Simulation summary

When LuTaO4 (lutetium tantalum oxide) in No. 14 is calculated with DFT-PBE (remark: doubtful), the mean electron mass is 1.60 m_e.

When a two-dimensional crystal of Pt4SeS7 (strained +1% along both in-plane axes) is calculated with MACE-MPA-0 (machine-learned potential), the energy relative to the unstrained cell is 2.298 meV/atom and the mean in-plane stress, positive in tension is 0.996 N/m.

When Cu2InGaO4 (copper indium gallium oxide) in No. 164 (under biaxial strain of +2.4% in the (0001) plane, other dimensions fixed) is calculated with DFT-PBE (remark: doubtful), the energy relative to the unstrained cell is 10.66 meV/atom.

We ran PBE0@PBE on GaAl2P3 (gallium aluminum phosphide) in No. 156 and found that its theoretical band gap is 2.93 eV.

When SrCaZr2O6 (strontium calcium zirconium oxide) in No. 123 is calculated with DFT-PBEsol, the energy of formation is -3.30 eV/atom.

When W3VCN3 in No. 8 is calculated with PET-OMAD-S (machine-learned potential), the volume is 10.9 Å³/atom.

We ran DFT-PBE on Fe3Co2Pt in Imma and found that its lattice constant a is 3.910 Å, its lattice constant b is 6.459 Å, its lattice constant c is 11.77 Å, its density is 10.74 g/cm³, its mean distance to the nearest neighbour is 2.471 Å and its shortest distance from Co to its first shell of neighbours is 2.431 Å.

When intermetallic CoInSn2 in No. 187 is calculated with MACE-MPA-0 (machine-learned potential), the shear modulus (Hill average) is 20.96 GPa, the Young's modulus (Hill average) is 56.36 GPa, the elastic constant C11 is 93.46 GPa, the elastic constant C12 is 53.01 GPa, the elastic constant C13 is 46.40 GPa and the elastic constant C33 is 72.57 GPa.

We ran MACE-MPA-0 (machine-learned potential) on Sr2RuTiO6 (strontium ruthenium titanium oxide) in No. 123 and found that its volume is 12.4 Å³/atom.

When SiNi6Al in No. 123 is calculated with MACE-MPA-0 (machine-learned potential), the volume is 11.0 Å³/atom.

We ran PET-OMat-S (machine-learned potential) on Ba2MnFeO6 (barium manganese iron oxide) in No. 123 (+2% (001) biaxial strain) and found that its volume is 13.4 Å³/atom.

We ran PBE0@PBE on tetragonal K2SnBr6 in P4/mnc and found that its theoretical band gap is 3.33 eV.

We ran PBE+U on LaYFe2O6 (lanthanum yttrium iron oxide) in No. 26 and found that its theoretical gap between filled and empty bands at the mesh's k-points, which can be wider than the band gap (0 if under 0.1 eV) is 2.82 eV.

When TiCu3O4 (titanium copper oxide) in No. 10 (under 1.5 GPa pressure) is calculated with DFT-HSE06, the theoretical band gap is 1.91 eV. In experiments on TiCu3O4 (phase not stated) at ambient pressure, the optical gap is 2.15 eV (powder, Tauc plot with exponent 1/2, UV-Vis DRS Tauc plot).

When intermetallic EuPb3 in No. 221 is calculated with DFT-PBEsol (remark: not the ground state), the energy of formation is -0.45 eV/atom. As measured, it has a formation enthalpy of -41.94 kcal/mol, or -0.4547 eV/atom (AuCu3 type, 298 K, DTA).

When SiGeO4 in P-421m is calculated with DFT-PBE, the static permittivity is 13.8.

We ran PW91 on Sr2TiNbO6 (strontium titanium niobium oxide) in No. 123 (remark: doubtful: it includes the strain energy of another functional's geometry) and found that its energy of formation is -3.07 eV/atom.

We ran DFT-PBEsol on intermetallic PdNiAuZn in No. 216 and found that its lattice constant a is 6.031 Å, its density is 12.94 g/cm³ and its mean distance to the nearest neighbour is 2.611 Å.

We ran SevenNet-0+D3(BJ) (machine-learned potential) on YNbO4 (yttrium niobium oxide) in No. 115 (remark: without LO-TO splitting) and found that its top optical phonon is 652 cm-1. Experimentally, YNbO4 (M fergusonite (monoclinic), C2/c) has a highest zone-centre phonon of 832 cm⁻¹ (Raman-active modes only, Raman spectroscopy).

We ran HSE06@PBE on NbTa2AsO10 in No. 38 (+1.5% (001) biaxial strain) and found that its theoretical smallest direct gap is 4.808 eV.

We ran DFT-PBEsol on CaF2-type CoSi2 and found that its lattice constant a is 5.312 Å, its density is 5.100 g/cm³, its mean distance to the nearest neighbour is 2.300 Å, its shortest distance from Co to its first shell of neighbours is 2.300 Å and its longest distance from Co to its first shell of neighbours is 2.300 Å. In experiments on it, a = 5.37 Å (CaF2 type) and the density is 4.9 g/cm³ (300 K).

When wurtzite MgTe (+1.5% (0001) biaxial strain) is calculated with DFT-PBE, the lowest optical phonon at the zone centre (negative if imaginary) is 40.61 cm⁻¹.

We ran DFT-r2SCAN on Ag3Bi2ScSe6 (silver bismuth scandium selenide) in No. 164 and found that its density is 7.301 g/cm³, its mean distance to the nearest neighbour is 2.854 Å, its lattice constant a is 4.086 Å, its lattice constant c is 19.83 Å and its mean distance from the Sc site to its 6 nearest neighbours is 2.772 Å.

We ran GLLB-SC on ScGaO3 (scandium gallium oxide) in No. 194 and found that its mean electron mass is 0.42 m_e.